First-principles data

With RPBE, we obtain for the (111) surface of MgVO3 in Cmcm a hydrogen adsorption energy calculated with the RPBE functional of 0.20 eV.
With r²SCAN, we obtain for CuSe2 in Pnnm a magnetic moment per atom of 0.00 μB/atom.
With r²SCAN+rVV10, we obtain for cubic caesium potassium antimonide an atomic volume of 39.0 Å³ per atom.
With r²SCAN, we obtain for the Hf₂Ni₇(130) surface in C2/m (treated as non-magnetic) an electron work function of 4.35 eV.
With r²SCAN+rVV10, we obtain for SrInF₅ in C2/c an E_form of -3.51 eV per atom.
With r²SCAN, we obtain for the (0001) surface of InZr4N3 in P63/mmc an E_surf of 1.88 J/m².
With r²SCANh, we obtain for FeB2 in Pnma an E_form of 0.02 eV per atom.
Calculations on CoZr7O16 in P1 with r²SCAN yield an E_form of -3.33 eV per atom.
Calculations on RbP3O8 in P-3 with r²SCAN yield an E_form of -2.25 eV per atom.
Calculations on LaCu2O4 in C2/c with r²SCAN yield an E_form of -1.85 eV per atom.
In experiments on LiInS2 (Pna21), the density is 3.44 g/cm³ (single crystal, annealed, rose-coloured). Calculations on orthorhombic lithium indium disulfide with r²SCAN yield a calculated density of 3.37 g/cm³, an energy relative to the most stable decomposition products of -63 meV/atom and an atomization energy per atom of 3.61 eV per atom.
With r²SCAN, we obtain for the Ti₅Co₆Cu(112̄0) surface in P3̄m1 (slab: large) a DFT-r2SCAN adsorption energy of atomic fluorine of -2.396 eV.